First-principles data

We ran r2SCAN meta-GGA on magnesium incorporated on the silver sublattice (MgAg) (site 3 of 8) in Ag12Sn3Sb (Pmm2) (Mg doping level: 8.33%) and found that its unit-cell parameter a is 4.799 angstrom, its unit-cell edge length b is 6.009 angstrom, its unit-cell edge length c is 10.61 angstrom, its ⟨d⟩ from the doped site to its 12 NNs is 3.002 angstrom and its relative change in volume per atom is 0.736 %.
We ran DFT (PBEsol) on lithium incorporated on the silver sublattice (LiAg) (next to 8 Ag, 2 Au and 2 Sn) in AuAg9InSn (Pm) (1/18 substitution) and found that its unit-cell parameter a is 5.826 angstrom, its unit-cell edge length b is 4.089 angstrom, its unit-cell edge length c is 9.212 angstrom, its ⟨d⟩ from the doped site to its 12 NNs is 2.889 angstrom and its relative change in volume per atom is -0.573 %.
We ran DFT (PBEsol) on Ga substituting for Si (site 4 of 4) in SnSi4C5 (R3m) (1 in 16) and found that its unit-cell parameter a is 3.178 angstrom, its unit-cell edge length c is 39.42 angstrom, its ⟨d⟩ from the doped site to its 4 NNs is 1.999 angstrom and its relative change in volume per atom is 0.777 %.
When GeSb2Se2Te2 (F222) is calculated with DFT (PBE), the unit-cell parameter a is 8.362 angstrom, the unit-cell edge length b is 8.351 angstrom, the unit-cell edge length c is 12.05 angstrom, the ρ is 5.758 g cm⁻³, the average nearest-neighbor distance is 2.927 angstrom and the average distance from Sb to its 6 nearest neighbors is 2.961 angstrom.
We ran DFT (PBE) on CsTlBi2O4 (C2) and found that its unit-cell parameter a is 7.894 angstrom, its unit-cell edge length b is 11.12 angstrom, its unit-cell edge length c is 5.932 angstrom, its ρ is 6.505 g cm⁻³, its average nearest-neighbor distance is 2.300 angstrom and its average distance from Cs to its 4 nearest neighbors is 3.012 angstrom.
We ran r2SCAN meta-GGA on Ti3MoN2 (Imm2) and found that its unit-cell parameter a is 4.167 angstrom, its unit-cell edge length b is 4.178 angstrom, its unit-cell edge length c is 8.595 angstrom, its ρ is 5.938 g cm⁻³, its average nearest-neighbor distance is 2.026 angstrom and its closest atom–atom distance is 1.982 angstrom.
When niobium incorporated on the tungsten sublattice (NbW) (site 2 of 4) in W2SeTe3 (Pm) (Nb doping level: 25%) is calculated with r2SCAN+D3(BJ), the unit-cell parameter a is 6.356 angstrom, the unit-cell edge length b is 3.372 angstrom, the ⟨d⟩ from the doped site to its 8 NNs is 2.833 angstrom and the relative change in volume per atom is 0.664 %.
When Pt2GeSi (P21/m) is calculated with DFT (PBEsol), the unit-cell parameter a is 5.650 angstrom, the unit-cell edge length b is 3.638 angstrom, the unit-cell edge length c is 6.035 angstrom, the ρ is 13.14 g cm⁻³, the average nearest-neighbor distance is 2.439 angstrom and the β (conventional cell) is 90.30 deg.